Computed values

At the DFT (r2SCAN) level, trigonal Zr-Mn-Pd compound ZrMn2Pd3 [P-3m1, No. 164] shows a volume of 16 Å³ per atom. According to DFT (r2SCAN), hexagonal Mn-Pd-Al compound Mn6Pd5Al7 [P-62m, No. 189] has a density of 6.49 g/cm³, an energy above competing phases of 64 meV/atom, a cohesive energy of 4.14 eV/atom and a states at Fermi level of 0.36 per eV per atom. According to r2SCAN+rVV10, tetragonal indium tantalum sulfide InTaS4 [P4122, No. 91] has a density of 4.93 g/cm³, an energy above competing phases of 138 meV/atom and a cohesive energy of 4.69 eV/atom. According to DFT (r2SCAN), tetragonal cesium magnesium niobium telluride Cs2MgNbTe4 [I-42m, No. 121] has a density of 4.65 g/cm³, an energy above competing phases of 143 meV/atom and a cohesive energy of 3.23 eV/atom. According to r2SCAN+rVV10, orthorhombic manganese scandium chromium telluride MnScCrTe4 [Imma, No. 74] has a formation energy of -0.8 eV per atom. According to a test of r2SCAN+U's magnetic order (no splitting calculated), orthorhombic yttrium iron oxide Y3FeO6 [Cmc21, No. 36] (remark: not an altermagnet) has a mean altermagnetic splitting in HSE06 of 0.000 eV. According to DFT (r2SCAN), orthorhombic U-Ir-Zn compound U2IrZn3 [Cmcm, No. 63] (remark: the magnetic order is undecided) has a largest atomic moment of 2.42 μB, a magnetisation of 0.15 T, a size of the spin polarisation at Fermi level of 20 % and a lead of parallel spins over the best other order of -38 meV per magnetic atom. According to DFT (r2SCAN), monoclinic zirconium niobium manganese silicide ZrNb3Mn4Si4 [Pm, No. 6] has a bulk modulus of 156 GPa.